DFT results

crystal & space group & case & functional & remark & result \\
\hline
isolated neutral As–Pd diatomic system & - & lowest electronic state found, spin-unrestricted & scalar-relativistic r2SCAN & - & total spin squared ⟨S²⟩ at an interatomic distance of 0.3 Å 1.76; total spin squared ⟨S²⟩ at an interatomic distance of 0.35 Å 0.75; total spin squared ⟨S²⟩ at an interatomic distance of 0.4 Å 0.75; total spin squared ⟨S²⟩ at an interatomic distance of 0.45 Å 0.76; total spin squared ⟨S²⟩ at an interatomic distance of 0.5 Å 0.76; total spin squared ⟨S²⟩ at an interatomic distance of 0.6 Å 0.76 \\
gas-phase reaction Ru(EtCp)(dmpd) + C6H5OH → Ru(OC6H5)(dmpd) + EtCpH & - & second reactant: a molecular model of a phenolic hydroxyl; surface modeled: an oxidised carbon mask, or a resist; EtCpH: 1-ethylcyclopentadiene, dmpd: 2,4-dimethylpentadienyl & r2SCAN-D4//ωB97X-D3(BJ) & not checked against measurements; the saddle lies below the separated products & enthalpy of activation at 298 K (singlet pathway, from separated reactants) 118.2 kJ/mol \\
initially clean w-ZnO(10-10) with 4.5 × 10¹⁴ adsorbed H atoms/cm² & - & reaction H(g) → H(surface), 1.34 nm² cell & r2SCAN+rVV10 & not checked against measurements & average reaction energy from zero to this coverage -2.55 eV \\
nitrogen incorporated in place of oxygen in an amorphous oxide of In, Ga and Zn in the atomic ratio 1:1:2 & - & mean over sites, Fermi level at the conduction band minimum, against ½N2 and ½O2 & DFT-r2SCAN & a learned potential made the glass; not checked against measurements, and a related check on crystals missed; a single hole may be bound too weakly & defect formation energy E^f[X^q] for q = 0 4.52 eV \\
ruthenium monosilicide & Pm-3m, no. 221 & C bound to the Si vacancy, C next to 1 Si and 4 Ru & DFT-r2SCAN & not checked against measurements & binding energy of interstitial carbon to the vacancy excluding ZPE (positive for attraction) 0.84 eV; interstitial C–vacancy binding energy including zero-point energy (positive = attractive) 0.85 eV \\
amorphous InZnO_x (In/Zn = 2/1) & - & O atom (bonded to 3 In and 1 Zn; 3.14 Å from the defect) at interstitial H (charge +1; as a hydroxyl; nearest metals In at 2.4 Å, In at 2.7 Å, In at 2.8 Å, In at 2.9 Å and In at 3.3 Å) & DFT-r2SCAN & such values missed their lab check; a learned potential made the glass & C_Q (e²qQ/h) of ¹⁷O -3.43 MHz; EFG tensor asymmetry 0.88 \\
low-density amorphous structure of InGaZnO$_4$ at 5.24 grams per cubic centimetre & - & defect-free & HSE06 ΔSCF on r2SCAN geometries & such values missed their lab check; a learned potential made the glass & change in the mean binding-energy difference O 1s less In 3d (relative to crystalline In2O3, highest of 8 quenched samples) 0.28 eV; 1σ of Δ⟨E$_B$(O 1s) − E$_B$(In 3d)⟩ over 8 quenched samples 0.11 eV; change in the mean binding-energy difference O 1s less Zn 2p (relative to crystalline ZnO, mean over 8 quenched samples) -0.28 eV; change in the mean binding-energy difference O 1s less Zn 2p (relative to crystalline ZnO, lowest of 8 quenched samples) -0.40 eV; change in the mean binding-energy difference O 1s less Zn 2p (relative to crystalline ZnO, highest of 8 quenched samples) -0.10 eV; 1σ of Δ⟨E$_B$(O 1s) − E$_B$(Zn 2p)⟩ over 8 quenched samples 0.1 eV \\
originally adsorbate-free β-Si$_3$N$_4$(10-10) following uptake of 4.5 Cl atoms nm⁻² & - & reaction 1/2 Cl2(g) → Cl(surface), 1.32 nm² cell & r2SCAN+rVV10 & not checked against measurements; a rebuilt layer, which a real surface needn't reach & average reaction energy from zero to this coverage -2.63 eV; mean energy of reaction for raising the coverage from 3.0 per nm² to this value -1.50 eV \\
In-substitutional Cu in freestanding ML InSe & - & - & r2SCAN+rVV10 with spin–orbit coupling & such values missed their lab check & acceptor ionization energy (-/0) 1.31 eV; (-/0) charge transition level below the CBM 0.74 eV; (0/-1) transition level referenced to vacuum -4.93 eV; (2-/-) charge transition level above the VBM 2.27 eV; (2-/-) charge transition level below the CBM -0.22 eV; (-1/-2) transition level referenced to vacuum -3.97 eV \\
amorphous SiO$_2$ bearing 4.1 OH groups per square nanometer & - & N atom (in C12H33HfN4; bonded to 2 C and Hf; one of 3 alike) of reacted Hf(NEtMe)4 (turned into C12H33HfN4 (with H from the slab, on O)), coverage 0.69 per nm² & PBEsol ΔSCF on r2SCAN+rVV10 geometries & not checked against measurements; one small patch, and a learned potential made the glass; the surface is metastable, as it has a lower form; other products may be lower & nitrogen 1s core-level shift (CLS) from the N site with 2 C and one Hf as nearest neighbours in an isolated Hf(NEtMe)4 molecule -0.67 eV \\
the reaction Ta(NH3)Cp(CO)2* → Ta(NH3)Cp(CO)* + CO* on N-terminated ε-TaN(10-11) & - & - & harmonic transition-state theory on r2SCAN+rVV10//rev-vdW-DF2 & the same calculation in rev-vdW-DF2 missed its lab check on barriers; the barrier may be far too high, as the path may not begin at the reactant's lowest pose; an earlier saddle may be higher & 300 °C reverse rate constant per site at unit coverages, log10(k/s⁻¹) 5.7 \\
gaseous Al(OAc)3 & - & name: tris(acetato)aluminium & ωB97X-D3(BJ) & - & net Hirshfeld charge on the Al atom 0.51 e; Hirshfeld charge on each acetato ligand -0.17 e \\
AlMe2Cl adsorbed on bare Co(0001) & - & coverage 1.19 per nm², reacted: split into AlCH3 (on Co), CH3 (on Co) and Cl (on Co), 1 Al-C and 1 Al-Cl bonds opened & vdW-DF2 & the same calculation in r2SCAN+rVV10 missed its lab check; counts from the monomer, though the vapour can be largely dimers; other products may be lower & reactive adsorption energy from the gas (negative if exothermic) -0.57 eV \\
TiO$_2$ (rutile phase, 8-f.u. supercell, 1 Ti replaced with Si) & - & (110) film clamped to the lattice of SnO2, space group P1, the ideal rutile cell's axes a ≤ b, single domain at 0 K and fixed strain & DFT (LDA) & the same calculation in r2SCAN+rVV10 missed its lab check; for one orientation of the dopants; the cell is polar, so this may be a frozen ferroelectric's response; r2SCAN+rVV10 missed a lab check of how strain shifts anatase's soft mode; undoped rutile TiO2 comes out much too soft & electric-field-induced polarisation at 1 MV/cm along the softer of the two film-normal directions 3.01 μC/cm2; dielectric energy storage density under 1 MV/cm perpendicular to the film for the softer field sign 1.50 J/cm³ \\
sublimation Zn4(OCH2tBu)4(Et)4(s) → Zn4(OCH2tBu)4(Et)4(g) & - & molecular crystal, space group P42/n, 2 formula units per primitive cell & rev-vdW-DF2 & this method missed its lab check on differences between like compounds; probably too high, as the crystal has no thermal expansion or disorder; a very soft mode may overstate the entropy and pressure & entropy of sublimation at 298 K and 1 bar 265 J/(mol K) \\
Si dangling bond bonded to two C atoms and one N atom near the interface between nitrided SiO$_2$ and 4H-SiC(11-20) & - & 0.6 Å into the 4H-SiC from interface 1, total charge 0, reaction: Si-H + HCl → Si-Cl + H2 & RPBE + transition-state theory with a kT/h prefactor & one path at one site in one model; not checked against measurements & log10(k$_{forward}$ [s⁻¹]), ZPE included, at 125 °C 7.2; log10(k$_{forward}$ [s⁻¹]), ZPE included, at 400 °C 9.8; log10 of the reverse-reaction rate per second with zero-point vibrational energy correction, 125 °C -6.6; log10 of the reverse-reaction rate per second with zero-point vibrational energy correction, 400 °C 1.6 \\
Ru(cyclo[CCHCHCHCHCH])(chd) adsorbed on Ru(0001) precovered with 2.5 CN per nm² & - & 1.59 nm² cell, chd: 1,3-cyclohexadiene & rev-vdW-DF2 & - & net Bader charge of the adsorbate 0.28 e; adsorbate-induced work function change -1.38 eV; highest harmonic vibrational frequency of the adsorbate 3100 cm-1 \\
2-atom Mo cluster on the bare TiN(100) surface & - & lowest form found, unreacted with the surface & DFT-PBEsol & the same calculation in r2SCAN+rVV10 missed its lab check & island binding energy per atom with respect to well-separated adatoms (> 0 if bound) 1.42 eV; ΔE for detaching one adatom to infinite separation on the surface 2.85 eV; E/atom above the bulk metal 2.80 eV; binding energy per atom relative to free atoms (positive = bound) 4.32 eV \\
isolated neutral He–Fe diatomic system & - & lowest electronic state found, classical scattering by the repulsive part of the potential, by centre-of-mass energy & scalar-relativistic r2SCAN & not checked against measurements & diffusion cross section at 100 eV 1.14 Å²; diffusion cross section at 300 eV 0.554 Å²; diffusion cross section at 1000 eV 0.221 Å²; diffusion cross section at 3000 eV 0.0760 Å² \\
AlN(0001), with NH2 on three in four of the top Al atoms and NH3 on the rest, carrying the product of N-H* + Ru(EtCp)2 → N-Ru(EtCp)* + EtCpH & - & reaction Ru(EtCp)* + H2 → RuH* + EtCpH, 1.00 nm² cell & r2SCAN+rVV10 & not checked against measurements; a higher saddle may lie on the way; the polar slab has an unscreened field; the precursor's own reaction is doubtful; the reference surface relaxed to a lower form & ΔE‡ (from the adsorbed state) 1.36 eV; apparent activation energy relative to the separated reactants 1.29 eV \\
clean W(110) & - & tetrakis(dimethylamido)hafnium adsorbed on a full inhibitor layer of 1,2,4-triazole (bound by triazole → C2H3N3*; 2.7 per nm²), less one molecule per cell,, 1.48 nm² cell & transition-state theory on rev-vdW-DF2//r2SCAN+rVV10 & not checked against measurements; with estimated vibrations & Arrhenius activation energy of molecular desorption at 250 °C 1.72 eV; log10 of the first-order rate constant for molecular desorption in s⁻¹ at 150 °C 3.1; log10 of the first-order rate constant for molecular desorption in s⁻¹ at 250 °C 7.1; log10 of the first-order rate constant for molecular desorption in s⁻¹ at 350 °C 9.7 \\
native copper oxide modeled as Cu$_2$O(100) with 5.6 bridging OH nm⁻² & - & reaction [C2H3O2]* + Hf(NMe2)4 → NMe2* + [C2H3O2]Hf(NMe2)3* (Hf(NMe2)4 = tetrakis(dimethylamido)hafnium) at a full inhibitor layer of acetic acid (bound by AcOH + OH* → C2H3O2* + H2O; 5.6 per nm²), 1.43 nm² cell, gas at 10 Pa & transition-state theory on HSE06-D3(BJ)//r2SCAN+rVV10 & not checked against measurements; an unconfirmed saddle; in the adsorbed product the ligand only bridges to the surface; with estimated vibrations & log10(k$_{rev}$/s⁻¹) at 250 °C 3.8 \\
free-standing (011) slab of polar orthorhombic (Pca21) HfO$_2$ with 8 cation layers & - & polar axis c, with 1 × (O replaced by N on the positive face and O replaced by F on the negative face) per 37 Å² cell & r2SCAN+rVV10 & not checked against measurements & average net cation charge from Bader analysis in cation layer 7, counted from the face with positive bound charge 2.68 e; average net cation charge from Bader analysis in cation layer 8, counted from the face with positive bound charge 2.61 e \\
oxygen interstitial (O_i) in a-In-Ga-Zn-O with In:Ga:Zn = 3:1:1 & - & at a site where it rests at charge 0 as a peroxide ion, with O bonded to In at 2.16 Å, In at 2.26 Å, In at 2.42 Å, and O bonded to In at 2.23 Å, In at 2.30 Å, In at 2.35 Å, Fermi level at the conduction band minimum, against ½O2 & DFT-r2SCAN & a learned potential made the glass; not checked against measurements, and a related check on crystals missed; a single hole may be bound too weakly; one site in one model & defect formation energy E^f[X^q] for q = -1 0.52 eV \\